Calculated properties

AuNiRb₂O₄ (Amm2, No. 38), double counting: following, kelvin: 600 by r2SCAN+DMFT at 600 K, paramagnetic → maximum persistent local magnetic moment along one axis in the paramagnetic state (DMFT) 1.04 μB, maximum root-mean-square z component of the instantaneous local moment in DMFT 1.32 μB
CoCa₄O₆ (R3̄c, No. 167), j: 0.2, double counting: following, kelvin: 600 by r2SCAN+DMFT at 600 K with J = 0.2 eV, paramagnetic → maximum persistent local magnetic moment along one axis in the paramagnetic state (DMFT) 0.85 μB
Ba2NbVO6 (I4/mmm), double counting: following, kelvin: 600 by r2SCAN+DMFT at 600 K, paramagnetic → maximum persistent local magnetic moment along one axis in the paramagnetic state (DMFT) 1.92 μB